DFT results

Within r²SCAN, SbGaF6 [R-3] is found to have an atomic volume of 14.2 Å3/atom.

Within r²SCAN, ordered Zr1.5Ti1.5C2 [C2] is found to have a bulk resistivity at room temperature of 97.6 μΩ·cm.

Ti6AgTe2 [P-62m] was studied in AM05, where its formation energy per atom equals -0.30 eV per atom.

Mg6ZnSe3Te4 [R3m] was studied in r²SCAN, where its atomic volume equals 29.7 Å3/atom.

Within SevenNet-0 (machine-learned potential), BaCaOSe [P63mc] is found to have a GH of 16.91 GPa, a modulus of elasticity (Hill average) of 45.01 GPa, a single-crystal elastic constant C11 of 70.31 GPa, a single-crystal elastic constant C12 of 35.78 GPa, a single-crystal elastic constant C13 of 34.80 GPa and a single-crystal elastic constant C33 of 52.29 GPa.

HfGe2SiO8 [I-4m2] was studied in LDA, where its atomic volume equals 10.3 Å3/atom.

Pt5S3Se5Te2 [P3m1] (at 8 GPa) was studied in rVV10, where its lowest q = 0 optical phonon frequency ν_opt (minus sign if imaginary) equals 31.97 cm-1.

Within SevenNet-0 (machine-learned potential), Ti2Pt2GeSi [R3m] is found to have a K0 of 150 GPa.

YTaN2 [P6_3/mmc] (on the lattice of ScTaN2) was studied in HSE06, where its density of electronic states g(E) within roughly 0.2 eV on either side of the Fermi level equals 0.018 states/eV per atom.

Sc5FeS6 [P-31m] was studied in HSE06 (remark: not the ground state), where its net magnetic moment μ equals 0.18 Bohr magnetons per atom.

Within MACE-MPA-0 (machine-learned potential), BaCaScNbO6 [F-43m] is found to have a highest Γ-point phonon frequency of the simulation cell of 808.0 cm-1.

Zr3Ag [Pm-3n] was studied in PBEsol, where its electron-phonon coupling parameter equals 0.890 and its electronic mean free path at room temperature equals 2.054 nm.

Within MACE-MPA-0 (machine-learned potential), Ni2SnSb [P-6m2] (+2.4% biaxial strain in the (0001) plane) is found to have an atomic volume of 18.2 Å3/atom.

Hf3Ga [Pm-3n] was studied in LDA, where its density of electronic states g(E) within roughly 0.2 eV on either side of the Fermi level equals 0.868 states/eV per atom.

Cs2RbNa3As2 [R-3m] was studied in r²SCAN, where its atomic volume equals 40.2 Å3/atom.

B7N4P3 [I-4m2] (at 3 GPa) was studied in PBEsol, where its lowest q = 0 optical phonon frequency ν_opt (minus sign if imaginary) equals 187.2 cm-1, its lattice thermal conductivity (κxx + κyy + κzz)/3 at room temperature equals 126.4 W/(m K), its lattice thermal conductivity κ⊥ (normal to c) at room temperature equals 154.0 W/(m K) and its mean κ_lat of the monoisotopic crystal at room temperature equals 137.4 W/(m K).

Within r²SCAN, MgGeSb2O8 [C2/m] (remark: doubtful) is found to have a directionally averaged hole effective mass (harmonic mean) of 1.444 m_e.

Within PET-MAD-S 1.6 (machine-learned potential), BaSrMg [F-43m] is found to have a GH of 6.52 GPa, a modulus of elasticity (Hill average) of 15.94 GPa, a single-crystal elastic constant C11 of 22.63 GPa, a single-crystal elastic constant C12 of 3.05 GPa, a single-crystal elastic constant C44 of 4.94 GPa and an isotropic Poisson ratio (VRH) of 0.223.

Within PET-MAD-S 1.6 (machine-learned potential), TaWMoP3 [Cm] is found to have a GH of 118.5 GPa, a modulus of elasticity (Hill average) of 297.4 GPa, an isotropic Poisson ratio (VRH) of 0.255, an aggregate compressional wave velocity VP of 5.915 km s⁻¹, a S-wave velocity of the polycrystalline material of 3.393 km s⁻¹ and a Debye characteristic temperature from elastic data of 456.1 K.

Within PBEsol, TiAgAl5 [P4/mmm] is found to have a lowest q = 0 optical phonon frequency ν_opt (minus sign if imaginary) of 111.0 cm-1, a basal-plane ρe-ph at room temperature of 26.83 μΩ·cm, a phonon-limited electrical resistivity ρc at room temperature of 34.91 μΩ·cm, an electron-phonon coupling parameter of 0.400 and an electronic mean free path at room temperature of 6.603 nm.

Within HSE06, PdTeO3 [P2_1/m] (-1% biaxial strain in the (001) plane) is found to have a calculated Eg of 1.93 eV.

Within HSE06, MgLa2HfO6 [R3] is found to have a calculated Eg of 6.36 eV.

NaAgHgSiTe4 [I-4] was studied in r²SCAN, where its conduction-band effective mass equals 0.12 m_e.

Within r²SCAN+rVV10, RuPt3 [Pm-3m] is found to have a density of electronic states g(E) within roughly 0.2 eV on either side of the Fermi level of 1.425 states/eV per atom, a mean Fermi velocity ⟨vF⟩ of 3.524 10⁵ m/s, an intraband plasma frequency ωp (isotropic average) of 7.753 eV and a direction-averaged ρλ of 4.365 10⁻¹⁶ Ω m².